{"compound": "rhombohedral Ba3Be3As2PH3", "space_group": "R3", "system": "+0.8% biaxial strain parallel to (10-10)", "method": "PBEsol", "remark": "doubtful", "me* [m₀]": 1.30}
{"compound": "hexagonal PbGeTeO6", "space_group": "P-6c2", "method": "LDA", "me* [m₀]": 0.39}
{"compound": "C4O6", "space_group": "P21/c", "method": "rVV10", "me* [m₀]": 0.74}
{"compound": "monoclinic germanium(IV) sulfide", "space_group": "P21/c", "system": "lattice parameters set to SiS2 values", "method": "rev-vdW-DF2", "me* [m₀]": 0.58}
{"compound": "monoclinic KLa2NbO6", "space_group": "C2/m", "method": "PBEsol", "me* [m₀]": 2.40}
{"compound": "orthorhombic CaAg2SnS4", "space_group": "I222", "method": "MGGAC", "me* [m₀]": 0.34}
{"compound": "CoRh3Sb4P4", "space_group": "P1", "method": "PBEsol", "me* [m₀]": 0.65}
{"compound": "brookite titania", "system": "+5.4% shear deformation between [001] and [100]", "method": "PBEsol", "me* [m₀]": 1.46, "observed": "unstrained TiO2 (anatase, I41/amd): electron mass = 1 m_e (approximate)"}
{"compound": "monoclinic CBr3F3Si", "space_group": "C2/m", "method": "r2SCAN+SOC", "me* [m₀]": 1.57}
{"compound": "rhombohedral Ga4Y3N7", "space_group": "R3m", "method": "HSEsol", "me* [m₀]": 0.34}
{"compound": "8H-zinc(II) sulfide", "space_group": "P63mc", "method": "N12", "me* [m₀]": 0.20, "observed": "ZnS (hexagonal (C6v)): electron mass = 0.28 m_e (single crystal)"}
{"compound": "C7H3IN4", "space_group": "P21", "method": "HISS", "remark": "doubtful", "me* [m₀]": 7.54}
{"compound": "Lu3IrO6", "space_group": "R-3", "system": "on the lattice of Sc3IrO6", "method": "PBEsol", "me* [m₀]": 2.59}
{"compound": "triclinic C14H20MnN2S10", "space_group": "P-1", "method": "optB88-vdW", "remark": "doubtful", "me* [m₀]": 2.84}
{"compound": "CuAl2PSe2", "space_group": "I-4m2", "method": "PBEsol", "remark": "doubtful", "me* [m₀]": 0.23}
{"compound": "orthorhombic PbMg2O3", "space_group": "Immm", "method": "mBJ", "me* [m₀]": 0.35}
{"compound": "monoclinic bismuth triselenide", "space_group": "P21/m", "method": "LDA", "me* [m₀]": 0.17, "observed": "Bi2Se3 (R-3m): electron mass = 0.155 m_e"}
{"compound": "trigonal InGa5AsP5", "space_group": "P3m1", "method": "LDA", "me* [m₀]": 0.11}
{"compound": "orthorhombic K6O2ClBr", "space_group": "Cmmm", "method": "TASK", "me* [m₀]": 0.51}
{"compound": "tetragonal Li2InBS4", "space_group": "I-4", "method": "optPBE-vdW", "me* [m₀]": 0.43}
{"compound": "O3-lithium chromite", "system": "ε_[0001] = -1.6%, uniaxial", "method": "PBEsol", "remark": "not the ground state", "me* [m₀]": 1.14}
{"compound": "powellite (calcium molybdenum oxide)", "system": "+6.75% shear deformation between [110] and [001]", "method": "r2SCAN", "me* [m₀]": 2.78}
{"compound": "monoclinic AuCdAlTe3", "space_group": "Cm", "method": "MVS", "remark": "doubtful", "me* [m₀]": 0.19}
{"compound": "tetragonal SrPbW2O8", "space_group": "I-4", "method": "r2SCAN+rVV10", "me* [m₀]": 1.35}
{"compound": "monoclinic magnesium tungsten oxide", "system": "ε_biax = +1% in the (001) plane, all other strains zero", "method": "HSE06", "me* [m₀]": 2.11}
{"compound": "tetragonal SrMoS4", "space_group": "I41/amd", "system": "+3% biaxial strain parallel to (001)", "method": "TASK", "me* [m₀]": 0.81}
{"compound": "trigonal Fr2TiH6", "space_group": "P-3m1", "method": "r2SCAN", "remark": "doubtful", "me* [m₀]": 2.79}
{"compound": "Sr4TiGeO8", "space_group": "Cmmm", "system": "on the lattice of Sr4SiGeO8", "method": "MS0", "remark": "doubtful", "me* [m₀]": 1.65}
{"compound": "orthorhombic lead hafnium oxide", "space_group": "Ima2", "system": "+1.5% shear deformation between [001] and [010]", "method": "r2SCAN", "me* [m₀]": 0.42}
{"compound": "trigonal TlHgSbBr6", "space_group": "P312", "method": "vdW-DF3-opt2", "me* [m₀]": 0.89}
{"compound": "orthorhombic TiBr2I2", "space_group": "Cmmm", "system": "+1.8% shear deformation between [001] and [100]", "method": "vdW-DF2", "remark": "doubtful: the gap is so narrow that the bands may be inverted", "me* [m₀]": 0.51}
{"compound": "triclinic C3H6Cl6Si3", "space_group": "P-1", "system": "at a pressure of 2 GPa", "method": "r2SCAN+D3(BJ)", "remark": "doubtful", "me* [m₀]": 1.94}